Computed values

monoclinic Sr3CoMn2O9 (C2/m) was studied in r²SCAN+U, where its Fermi-level DOS projected onto Sr 4d orbitals (per eV per Sr atom) equals 0.028, its Fermi-level DOS projected onto Co 3d orbitals (per eV per Co atom) equals 0.18, its Fermi-level DOS projected onto Mn 3d orbitals (per eV per Mn atom) equals 0.008 and its Fermi-level DOS projected onto O 2p orbitals (per eV per O atom) equals 0.38.
RbMn(SeO4)2 (P-1) was studied in HSE06, where its computed energy band gap equals 3.16 eV.
orthorhombic Nb8Ge (Fmmm) was studied in r²SCAN, where its D(EF) equals 0.83 per eV per atom.
Within r²SCAN, orthorhombic ThFe2Al10 (Cmcm) is found to have a D(EF) of 0.21 per eV per atom.
Within r²SCAN+rVV10, rhombohedral K2TlBiCl6 (R3) is found to have an E_hull of 52 meV per atom, an E_coh per atom of 3.12 eV per atom, a D_calc of 3.52 g/cm3 and an energy of formation including the spin-orbit interaction of -1.597 eV per atom.
Within r²SCAN, Y2MgGa9 (P4/mmm) is found to have a reflectance at 450 nm of 77 %, a reflectance at 550 nm of 76 %, a reflectance at 633 nm of 76 % and a reflectance at 650 nm of 76 %.
monoclinic K2H4TeO6 (C2/c) was studied in r²SCAN+rVV10, where its E_hull equals 0.0 meV per atom, its E_coh per atom equals 3.76 eV per atom, its D_calc equals 3.09 g/cm3 and its energy of formation including the spin-orbit interaction equals -1.385 eV per atom.
Within r²SCAN+rVV10, monoclinic Cu2HgSiTe3Se (Cm) is found to have an effective mass of electrons of 0.15 m₀.
MgHfNi2 (Fm-3m) was studied in r²SCAN, where its imaginary part of the dielectric constant due to interband transitions at 3 eV equals 14 and its imaginary part of the dielectric constant due to interband transitions at 5 eV equals 10.
Within r²SCAN, monoclinic BaMg3Pt2 (C2/m) is found to have an imaginary part of the dielectric constant due to interband transitions at 3 eV of 7.9 and an imaginary part of the dielectric constant due to interband transitions at 5 eV of 3.6.
Within r²SCAN, orthorhombic KLiHfO3 (Cmcm) is found to have a K 3p electron count per atom (filled states) of 6.0, an occupied K 3p band center relative to the valence band maximum of -11.88 eV, a Hf 5d electron count per atom (filled states) of 1.8, an occupied Hf 5d band center relative to the valence band maximum of -2.57 eV, an O 2p electron count per atom (filled states) of 5.1 and an occupied O 2p band center relative to the valence band maximum of -1.58 eV.
Within r²SCAN+rVV10, monoclinic RbHgCl2F (P21/m) is found to have a ΔE(VB1–VB2) of 0.00 eV.
tetragonal Zr4ZnP (P4/mcc) was studied in r²SCAN, where its Zr 4d electron count per atom (filled states) equals 3.2, its occupied Zr 4d band center relative to the Fermi level equals -1.42 eV, its Zn 3d electron count per atom (filled states) equals 9.9, its occupied Zn 3d band center relative to the Fermi level equals -7.04 eV, its P 3p electron count per atom (filled states) equals 3.6 and its occupied P 3p band center relative to the Fermi level equals -4.16 eV.
monoclinic AgNiSe4 (P2/c) was studied in r²SCAN, where its volume equals 21.4 Å3/atom.
Rb2ThBr2Cl4 (I4/mmm) was studied in r²SCAN+rVV10, where its computed min. direct gap equals 4.84 eV and its computed band-gap energy (incl. SOC) equals 4.73 eV.
Within r²SCAN, cubic PdIr5S8 (F-43m) is found to have an imaginary part of the dielectric constant due to interband transitions at 3 eV of 15 and an imaginary part of the dielectric constant due to interband transitions at 5 eV of 8.0.